According to DFT-r2SCAN, Ti4RhIr (space group P4/mmm) has an elastic tensor component C11 of 329 GPa, an elastic tensor component C12 of 114 GPa, an elastic tensor component C13 of 128 GPa, an elastic tensor component C33 of 261 GPa, an elastic tensor component C44 of 113 GPa and an elastic tensor component C66 of 95.6 GPa.

At the DFT-r2SCAN level, Al3Sr2Ge (space group P-6m2) shows an elastic tensor component C11 of 108 GPa, an elastic tensor component C12 of 43.2 GPa, an elastic tensor component C13 of 14.4 GPa, an elastic tensor component C33 of 72.9 GPa and an elastic tensor component C44 of 29.4 GPa.

According to r2SCAN+U, NaMn7O12 (space group Im-3) has an elastic tensor component C11 of 298 GPa, an elastic tensor component C12 of 153 GPa and an elastic tensor component C44 of 92.7 GPa.

At the r2SCAN+U level, W3O8 (space group Pbam) shows an elastic tensor component C44 of 48.8 GPa, an elastic tensor component C55 of 73.5 GPa and an elastic tensor component C66 of 48.0 GPa.

At the DFT-r2SCAN level, Ag6SeSF2 (space group P1) shows an elastic tensor component C44 of 14.4 GPa, an elastic tensor component C55 of 9.7 GPa, an elastic tensor component C66 of 3.0 GPa, an elastic tensor component C14 of -6.4 GPa, an elastic tensor component C15 of -1.1 GPa and an elastic tensor component C16 of 1.8 GPa.

At the r2SCAN+rVV10 level, C2H6OS (space group P21/c) shows an elastic tensor component C44 of 2.5 GPa, an elastic tensor component C55 of 7.9 GPa, an elastic tensor component C66 of 7.7 GPa, an elastic tensor component C15 of -0.8 GPa, an elastic tensor component C25 of 0.4 GPa and an elastic tensor component C35 of -0.8 GPa.

At the DFT-r2SCAN level, CoMg2Sc3 (space group Cmmm) shows an elastic tensor component C44 of 25.7 GPa, an elastic tensor component C55 of 23.5 GPa and an elastic tensor component C66 of 26.1 GPa.

According to r2SCAN+rVV10, C10H5IO3 (space group P-1) has an elastic tensor component C24 of -0.8 GPa, an elastic tensor component C25 of -2.0 GPa, an elastic tensor component C26 of 0.8 GPa, an elastic tensor component C34 of 5.4 GPa, an elastic tensor component C35 of -4.7 GPa and an elastic tensor component C36 of -0.7 GPa.

At the r2SCAN+U level, Cu3Fe4V6O24 (space group P1) shows an elastic tensor component C11 of 234 GPa, an elastic tensor component C12 of 75.1 GPa, an elastic tensor component C13 of 73.3 GPa, an elastic tensor component C22 of 160 GPa, an elastic tensor component C23 of 59.5 GPa and an elastic tensor component C33 of 136 GPa.

According to DFT-r2SCAN, SnRhZnS4 (space group Imma) has an elastic tensor component C44 of 43.2 GPa, an elastic tensor component C55 of 45.9 GPa and an elastic tensor component C66 of 16.3 GPa.

According to r2SCAN+U+rVV10, CsCrI3 (space group Pbcn) has an elastic tensor component C11 of 28.5 GPa, an elastic tensor component C12 of 10.9 GPa, an elastic tensor component C13 of 6.5 GPa, an elastic tensor component C22 of 30.7 GPa, an elastic tensor component C23 of 6.8 GPa and an elastic tensor component C33 of 27.8 GPa.

At the DFT-r2SCAN level, NH4ZnBP2O8 (space group P-1) shows an elastic tensor component C44 of 27.0 GPa, an elastic tensor component C55 of 44.0 GPa, an elastic tensor component C66 of 11.7 GPa, an elastic tensor component C14 of 0.3 GPa, an elastic tensor component C15 of -7.8 GPa and an elastic tensor component C16 of 9.0 GPa.

At the r2SCAN+rVV10 level, C8H16O5Sn (space group C2/c) shows an elastic tensor component C46 of -5.0 GPa.

At the DFT-r2SCAN level, Ir2PdMgO6 (space group Cmmm) shows an elastic tensor component C11 of 325 GPa, an elastic tensor component C12 of 155 GPa, an elastic tensor component C13 of 126 GPa, an elastic tensor component C22 of 328 GPa, an elastic tensor component C23 of 138 GPa and an elastic tensor component C33 of 390 GPa.

At the DFT-r2SCAN level, Sn2In3NiY3 (space group P-62m) shows an elastic tensor component C11 of 111 GPa, an elastic tensor component C12 of 54.4 GPa, an elastic tensor component C13 of 45.0 GPa, an elastic tensor component C33 of 127 GPa and an elastic tensor component C44 of 51.7 GPa.

According to DFT-r2SCAN, SnPdLi4O6 (space group C2) has an elastic tensor component C46 of -21.7 GPa.

According to r2SCAN+rVV10, C8H32N4O16P4 (space group P-1) has an elastic tensor component C24 of 0.5 GPa, an elastic tensor component C25 of -5.4 GPa, an elastic tensor component C26 of 5.2 GPa, an elastic tensor component C34 of -1.2 GPa, an elastic tensor component C35 of -8.5 GPa and an elastic tensor component C36 of 2.5 GPa.

At the r2SCAN+rVV10 level, (C6H6O2)(C10H2N4) (space group P-1) shows an elastic tensor component C45 of -1.4 GPa, an elastic tensor component C46 of 1.6 GPa and an elastic tensor component C56 of -0.6 GPa.

At the DFT-r2SCAN level, PdZrSb (space group Pnma) shows an elastic tensor component C44 of 56.1 GPa, an elastic tensor component C55 of 20.2 GPa and an elastic tensor component C66 of 31.6 GPa.

According to r2SCAN+rVV10, Zr3GeTe3 (space group I4132) has an elastic tensor component C11 of 166 GPa, an elastic tensor component C12 of 20.2 GPa and an elastic tensor component C44 of 33.9 GPa.

At the DFT-r2SCAN level, AgPdSr4 (space group C2/c) (remark: elastically unstable) shows an elastic tensor component C46 of 3.9 GPa.

At the DFT-r2SCAN level, Ta2O9S2 (space group P21/c) shows an elastic tensor component C44 of 53.2 GPa, an elastic tensor component C55 of 58.5 GPa, an elastic tensor component C66 of 34.8 GPa, an elastic tensor component C15 of -1.4 GPa, an elastic tensor component C25 of -1.2 GPa and an elastic tensor component C35 of -2.3 GPa.

According to DFT-r2SCAN, NbCsN2 (space group Fd-3m) has an elastic tensor component C11 of 132 GPa, an elastic tensor component C12 of 89.2 GPa and an elastic tensor component C44 of 45.7 GPa.

According to DFT-r2SCAN, Au2AgPdBa6 (space group R3) has an elastic tensor component C11 of 28.1 GPa, an elastic tensor component C12 of 13.4 GPa, an elastic tensor component C13 of 14.0 GPa, an elastic tensor component C33 of 29.8 GPa, an elastic tensor component C44 of 10.6 GPa and an elastic tensor component C14 of -0.8 GPa.